Calculated properties

formula  symmetry  system  theory  remark  result
Sc2GeTe4  R-3m  -  rVV10  -  density of states N(E) averaged over approximately EF ± 0.2 eV 1.120 states/eV per atom
V₃W₅  Im3̄m, No. 229  -1.5% isotropic strain within the (110) plane  HSE06 hybrid DFT  -  volume per atom 14.5 A^3/atom
Zr₃In  Pm3̄n, No. 223  -  r2SCAN meta-GGA  -  calculated energy band gap 0.00 eV
KAgZn3SO3  Cm  -  HSE06 hybrid DFT  -  ρ 4.683 g/cc; average nearest-neighbor distance 2.102 Å; cell parameter a 11.68 Å; b-axis length 3.507 Å; c 9.161 Å; conventional-cell β 126.9 deg
wurtzite ZnO  P6₃mc, No. 186  -3% isotropic strain within the (101̄0) plane  PET-OMAD-S (machine-learned potential)  -  lowest q = 0 optical phonon frequency ν_opt (minus sign if imaginary) 77.83 cm⁻¹
TiS₃  Cmcm, No. 63  ε_biax = +1.5% in the (010) plane, all other strains zero  GFN1-xTB (tight binding)  doubtful: it relaxed to a cell whose proportions differ from the given one's by over 8%  strain energy per atom 3.949 meV atom⁻¹; mean in-plane stress σ∥ (positive = tensile) 2.508 GPa
CaYIr₄  F4̄3m, No. 216  +1% isotropic strain within the (001) plane  HISS  -  density of states N(E) averaged over approximately EF ± 0.2 eV 0.643 states/eV per atom; strain energy per atom 2.967 meV atom⁻¹; mean in-plane stress σ∥ (positive = tensile) 2.736 GPa
In₄BAs₅  R3m, No. 160  -  r2SCAN+rVV10  -  heat of formation -0.09 eV per atom
Ti₂Si₅C₇  R3m, No. 160  -  DFT (PBEsol)  -  me* 0.52 m₀
AlB₂P₂As  I4̄m2, No. 119  -  TASK  -  calculated minimum direct band gap 1.181 eV
Zr₃As  Pm3̄n, No. 223  -  HISS  -  volume per atom 20.2 A^3/atom
CrGaNb₂O₈  C2/m, No. 12  -  PBEsol+DMFT  -  largest persistent d-electron local moment in the paramagnet 2.921 μB; largest instantaneous d-electron local moment 3.062 μB
Sc₃MnIn₂  P4/mmm, No. 123  -  PBEsol+DMFT  -  calculated energy band gap 0.00 eV
delafossite AgInO₂  R3̄m, No. 166  -  r2SCAN meta-GGA  -  elastic modulus C44 9.82 GPa; Hill-averaged Poisson ratio 0.385
Ag₂PbI₄  C2/m, No. 12  -  GFN1-xTB (tight binding)  doubtful: it relaxed to a cell whose proportions differ from the given one's by over 8%  bulk modulus B0 25 GPa
Cu₂SnSiO₆  Pmm2, No. 25  -  SCAN  not the ground state  total magnetic moment per atom 0.20 μ_B/atom
La₂Cu  R3̄m, No. 166  -  PET-OMat-S (machine-learned potential)  -  volume per atom 30.2 A^3/atom
MgZnTe₂  I4̄2d, No. 122  -1% isotropic strain within the (110) plane  r2SCAN meta-GGA  -  lowest q = 0 optical phonon frequency ν_opt (minus sign if imaginary) 56.30 cm⁻¹
CaY2Au3  P4/mmm  -  PET-MAD-S 1.6 (machine-learned potential)  -  lowest q = 0 optical phonon frequency ν_opt (minus sign if imaginary) 39.06 cm⁻¹
Ti₂Pt₂AlSb  I4̄2d, No. 122  -  DFT (PBEsol)  doubtful  me* 0.58 m₀
MgCd₅Te₆  Pm, No. 6  -  r2SCAN+rVV10  doubtful: it includes the strain energy of another functional's geometry  heat of formation -0.59 eV per atom
W₃Ti  Pmm2, No. 25  using the W₃Mo cell parameters  r2SCAN meta-GGA  -  average nearest-neighbor distance 2.588 Å; mean first-shell distance at the Ti site 2.883 Å
BaPb₂S₃  P3̄m1, No. 164  -  PET-OMat-S (machine-learned potential)  -  volume per atom 29.2 A^3/atom
Cd₂SSe  Cm, No. 8  -  M06-SX  -  calculated energy band gap 1.85 eV
V₄AuAlC₂  P6̄m2, No. 187  -  WC  doubtful: it includes the strain energy of another functional's geometry  heat of formation -0.53 eV per atom
CdZn₂HgSeTe₃  Cm, No. 8  -  HSE06 hybrid DFT  without LO-TO splitting  ω_max(Γ) 180 cm⁻¹
YTi₂Ge₂  I4/mmm, No. 139  -  mBEEF  -  density of states N(E) averaged over approximately EF ± 0.2 eV 0.871 states/eV per atom
Nb₄SiGeC₂  P6̄m2, No. 187  -  DFT (PBEsol)  -  heat of formation -0.64 eV per atom
Fe₆Ga₃AlV₂  Immm, No. 71  -  PBEsol+DMFT  -  largest persistent d-electron local moment in the paramagnet 0.387 μB; largest instantaneous d-electron local moment 1.742 μB; quasiparticle mass enhancement factor m*/mb 1.485
VMg₃Se₄  P4̄3m, No. 215  -  mBEEF  -  heat of formation -1.04 eV per atom
Hf₂O  P3̄m1, No. 164  -  DFT (PBEsol)  -  elastic modulus C13 127.0 GPa; elastic modulus C33 328.6 GPa; elastic modulus C44 119.3 GPa; Hill-averaged Poisson ratio 0.260; longitudinal wave velocity of the polycrystalline aggregate 4.963 km s⁻¹; transverse wave speed cT in a polycrystalline solid 2.826 km s⁻¹
LaNiRuSi₂  I4̄m2, No. 119  using the LaNiRuGe₂ cell parameters  DFT (PBEsol)  without LO-TO splitting  ω_max(Γ) 370 cm⁻¹